Calculated properties

crystal, symmetry, case, method, remark, result
amorphous indium gallium oxide with an atomic In:Ga ratio of 1:2, -, "Ga atom (with a share of the trapped electrons; neighbours O at 1.86, 1.91 and 2.28 Å; H at 1.79 Å; nearest metal Ga at 2.47 Å; 1.38 Å from the defect) at an O vacancy holding one H (charge -1; as H on metal; the missing O was bonded to 2 Ga; nearest metals Ga at 1.4 Å, Ga at 1.7 Å, Ga at 2.6 Å, In at 2.9 Å and In at 3.5 Å)", HSE06 on r2SCAN geometries, "such values missed their lab check; a learned potential made the glass; metals trap two of the electrons, and in HSE06 such forms are almost never as stable as charge +1", NQCC C_Q for Ga-71 -24.8 MHz; electric field gradient asymmetry parameter 0.88
α-Al2O3, R-3c, "C on O's site, net spin 1 μB at charge +3 and 0 μB at charge +2", HSE, it has rearranged away from the named sites; such values missed their lab check, "relaxation energy in charge state +3, from the equilibrium geometry of charge state +2 1.71 eV; Huang–Rhys S of the final charge state +3 after a vertical transition at the geometry of charge state +2 23; accepting-mode phonon energy ħΩ for charge state +3, along the +3/+2 configuration coordinate 70 meV; relaxation energy in charge state +2, from the equilibrium geometry of charge state +3 1.72 eV; Huang–Rhys S of the final charge state +2 after a vertical transition at the geometry of charge state +3 23; accepting-mode phonon energy ħΩ for charge state +2, along the +3/+2 configuration coordinate 68 meV"
"(110) surface of GaP, otherwise clean", -, "reaction SH* → S* + H* (decomposition of an adsorbed fragment; the group's H moves to a surface P atom that is three or more bonds from its site, and its S atom bonds to a surface Ga atom that is two bonds from its site) at two bonded surface atoms (Ga-SH and P-H), cell area 1.25 nm²", r2SCAN+rVV10, "its k-points omit Γ, so the gap may be too wide", vacuum-aligned highest occupied eigenvalue of the initial slab -5.79 eV; slab ε_LUMO referenced to the vacuum level (before reaction) -3.90 eV
Sn on Ga's site near the interface of amorphous HfO2 on amorphous InGaZnO4, -, "2.9 Å into the amorphous InGaZnO4 from interface 1, at a site bonded to 4 O", HISS, one site in one model; shallow levels aren't counted, equilibrium charge state over the entire bandgap of amorphous InGaZnO₄ 1 e
Ir, Fm-3m, "randomly placed Cu atoms on Ir sites, 12.0 per 100 lattice sites", GGA-PBEsol, -, typical nearest-neighbor distance d(Cu–Cu) 2.65 angstrom; typical distance d(Cu–Ir) to the closest Ir atom 2.67 angstrom; typical nearest-neighbor distance d(Ir–Ir) 2.68 angstrom
bare Ta(110), -, "ordered monolayer of the phosphonic acid C6H2F5O3P (R-PO(OH)2 → RPO3H* + ½ H2, R = pentafluorophenyl), 3.26 molecules per nm², 2 per cell", optB88-vdW on rev-vdW-DF2 geometries, this kind of calculation missed its lab check; such changes were mostly too negative; noisy by about 0.05 eV, work function change upon coating -1.11 eV
interfacial La at coincident Cu(111)/Ru(0001), -, "one impurity atom per 0.72 nm², near-coincidence match of 13:12 surface cells, in-plane rotation 16.1°, misfit accommodated by straining the ruthenium -2.7% and -2.7%", GGA-PBEsol, "the same calculation in r2SCAN missed its lab check; an idealized interface, with no sites tried inside the Ru; the conductor would break within itself first", "solute-induced change in the work of separation per solute atom in the Rice-Wang model, solute on the Cu side after fracture (negative = embrittling) -1.91 eV"
B atom occupying an W site in amorphous Ru₄₆W₂₈N₂₆, -, averaged over the different sites, r²SCAN, a learned potential made the glass, q_Bader(B) 1.43 e; Bader region volume of the B atom 4.6 Å3; μ(B) 0 Bohr magnetons; minimum interatomic distance to B 1.46 angstrom
monoclinic HfO2, P21/c, "Nb on Hf's site next to Sr on Hf's site, charge 0, spin 1/2, about C1 symmetry, nucleus: O with 1 O at 2.08 Å and 4 Hf at 2.19 to 2.46 Å, 2.08 Å from the atom with the most spin", PBEsol on HSE06 geometries, this charge is never the stable one, "¹⁷O Fermi contact term -58.7 MHz; axial component of the ¹⁷O hyperfine tensor, (A∥ − A_iso)/2 -62.9 MHz; ¹⁷O nuclear quadrupole coupling e²Qq/h -5.70 MHz; Voronoi atomic spin population ρ 0.398 electrons"
Mo(110) slab with a p(2×1) array of O adatoms in threefold-coordinated hollows (½ monolayer), -, "surface Mo atom (bonded to O and 10 Mo, and to Cl of the adsorbate; 1.0 Å below the adsorbate-free surface's top heavy atom; one of 2 alike) beside intact adsorbed HfCp2Cl2, surface coverage 0.89 nm⁻²", r2SCAN+rVV10, -, length of the Mo–O bond 2.20 angstrom; min. Mo-Mo bond distance 2.56 angstrom; upper end of the Mo–Mo bond-length range 3.28 angstrom; length of the Mo-Cl bond to the adsorbed species 2.62 angstrom
complexation equilibrium [Bi(C₂H₅NO₂)(OH)(H₂O)₃]²⁺ + C₂H₄NO₂⁻ ⇌ [Bi(C₂H₄NO₂)₂(H₂O)₃]⁺ + H₂O in water, -, "ligand, in any protonation state: glycinate", PBE0-D3(BJ)/SMD//B3LYP-D4 with no outer waters, the same calculation in ωB97M-V/SMD missed its lab check; the method's mean absolute error on like measurements is 10.0 log units, log₁₀ K_bind (25 °C) 14.7
beta-Ga2O3, C2/m, "Be on Ga's site next to C on O's site, in its lowest form at each charge", HSE, not checked against measurements, "ΔEf (q = +3, EF = E_VBM) at a hydrostatic volume change ΔV/V0 = -1.5% 102 meV; ΔEf (q = +3, EF = E_VBM) at a hydrostatic volume change ΔV/V0 = +1.5% -123 meV; change in defect formation energy at -2% biaxial strain in the (001) plane for charge state +3, with the Fermi level at the VBM -225 meV; change in defect formation energy at +2% biaxial strain in the (001) plane for charge state +3, with the Fermi level at the VBM 425 meV; change in defect formation energy at -1% strain under uniaxial stress along [100], charge state +3, Fermi level at the VBM -126 meV; change in defect formation energy at +1% strain under uniaxial stress along [100], charge state +3, Fermi level at the VBM 127 meV"
"amorphous multicomponent oxide with In, Ga and Zn cations in a mole ratio of 1:3:2", -, "O atom (bonded to 1 In and 2 Ga at 1.83 to 2.22 Å), quenched sample no. 8, free of defects", HSE06 on r2SCAN geometries, such values missed their lab check; a learned potential made the glass, ¹⁷O quadrupolar coupling constant C_Q 4.74 MHz
SiH2Cl2 adsorbed on Si-terminated NiSi2(111) precovered with 5.2 CH2CHCH2 per nm², -, 1.15 nm² cell, rev-vdW-DF2, the surface itself rearranges; the layer has a lower arrangement that the search missed; the search may have missed a lower arrangement of the layer, net QTAIM charge on the adsorbate 0.00 e; Δφ on adsorption -0.07 eV; maximum harmonic vibrational wavenumber of the adsorbate 2215 1/cm
adsorbate-free RuO₂(110), -, "ordered monolayer of the thiol C4H10S (R-SH → RS* + H*, R = butyl, H* on a surface anion), coverage 2.55 molecules nm⁻², 1 per surface cell", BEEF-vdW on rev-vdW-DF2 geometries, not checked against measurements; r2SCAN+rVV10's magnetism here may be an artefact, substrate workfunction (WF) before SAM deposition 5.78 eV
GeSe₂ glass, -, "one H2O molecule, one amorphous cell, at the diffusion path's bottleneck, nearest atom 2.47 Å from its center in the gas-free matrix, minimum penetrant–matrix distance H–Se 2.38 Å", transition-state theory on r2SCAN+rVV10, "not checked against measurements; a learned potential made the glass; bonds of the glass change; may hold only below about 10^3 Pa; a lower path may be missing; the top is approximate, as no saddle converged; uncertain by an order of magnitude or more; a real film may be far more permeable", "log_10 of the 25 °C dilute-gas permeability through that cell, expressed in mol s⁻¹ m⁻¹ Pa⁻¹ -17.5"
"Si(100)-(2×1), with one H on each dimer atom", -, "band of the skeletal bend at C bonded to three C and Ru (mixed with the skeletal bend at Ru bonded to five C and two Si; the lower in wavenumber of 2 such; one mode per cell) at the reacting site after the step Si-H* + Ru(EtCp)(dmpd) → Si-Ru(EtCp)* + Hdmpd (dmpd = 2,4-dimethylpentadienyl), 1.2 nm² cell", GGA-PBEsol, not checked against measurements; the product may have lower forms, IR intensity per cell from the dynamic dipole normal to the surface 0.1 km/mol
GaN(101̄0) with one OH on each surface Ga atom and one H on each surface N atom, -, "N atom (in C8H25HfN4; bonded to H, 2 C and Hf) of reacted Hf(NMe2)4 (split into C6H18HfN3 (on O) and C2H7N (with H from the slab, with no bond to the surface)), surface coverage 1.01 nm⁻²", PBEsol ΔSCF on r2SCAN+rVV10 geometries, "its lab check passed, but had no case like this; other products may be lower", "EB(N 1s) (adsorbate-free surface E_vac = 0, calibrated to one experimental line) 404.44 eV; ΔBE(N 1s) vs. the substrate peak 2.12 eV"
amorphous indium zinc oxide with an atomic In:Zn ratio of 1:3, -, "In atom (bonded to 5 O; 3.91 Å from the defect) at an O vacancy holding one H (charge +1; as H on metal; the missing O was bonded to 1 In and 3 Zn; nearest metals Zn at 1.8 Å, Zn at 2.0 Å, In at 2.4 Å, Zn at 2.5 Å and Zn at 3.0 Å)", HSE06 on r2SCAN geometries, "such values missed their lab check, which had only other elements; a learned potential made the glass", indium-115 quadrupolar coupling C_Q 304 MHz
rutile germanium oxide, -, "Ru_{Ge} center, charge +1, spin 3/2, about D2h symmetry, nucleus: O with 3 Ge at 1.88 to 1.91 Å, 3.45 Å from the atom with the most spin, mean of 4 alike", HSE, -, "¹⁷O Fermi contact term -2.49 MHz; axial component of the ¹⁷O hyperfine tensor, (A∥ − A_iso)/2 -0.62 MHz; ¹⁷O nuclear quadrupole coupling e²Qq/h 8.16 MHz; asymmetry parameter η 0.14; Voronoi atomic spin population ρ 0.012 electrons; PAW-sphere s spin population of the atom 0.001 electrons"
dissociation of adsorbed CHCHCCH(O)CH₂CH₂CCH into adsorbed CHCHCCH(O)CH₂CH₂CC and H on Rh(100), -, -, optB88-vdW//rev-vdW-DF2, not checked against measurements, "reaction energy E_rxn, non-interacting separate adsorbates 0.04 eV"
reaction Ru(C2H5)Cp(CO)2* → Ru(C2H5)(CO)2* + (Cp)* on Ru(0001) precovered with 3.8 NH per nm², -, supercell area of 1.59 nm², optB88-vdW//rev-vdW-DF2, the same calculation in rev-vdW-DF2 missed its lab check on clean surfaces' barriers; DFT didn't follow the whole path; the clean surface's value is doubtful; it binds differently on the clean surface, "TS energy shift, covered minus clean surface, gas-referenced 0.56 eV"
"bismuth-doped diamond (Fd-3m, 3.12% of C sites substituted, 5.5×10²¹ cm⁻³)", -, "periodically repeated neutral dopants, lattice constants fixed at the undoped r2SCAN values, no SOC", HSE06 on r2SCAN geometries, "not checked against measurements; dopant states pin the Fermi level, so the carrier count is an estimate", change in energy with doping of the lowest level arising from valence band edge splitting -1.619 eV; lowest-sublevel spectral weight of the split valence band edge Ev 26 %; energy shift upon doping of the second-lowest component of the split valence band maximum 0.578 eV; second-lowest-sublevel spectral weight of the split valence band edge Ev 63 %
tungsten, Im3̄m, "ordered alloy with Mn substituting for 1 of 16 W atoms, uncharged W₁₅Mn ordered cell, symmetry Pm-3m, pulled along [100] under uniaxial stress", r²SCAN, -, volumetric strain at a tensile strain of 1% 0.4 %; volumetric strain at a tensile strain of 2.5% 1.1 %; volumetric strain at a tensile strain of 5% 2.1 %; volumetric strain at a tensile strain of 7.5% 3.1 %; volumetric strain at a tensile strain of 10% 3.9 %; volumetric strain at a tensile strain of 12.5% 4.5 %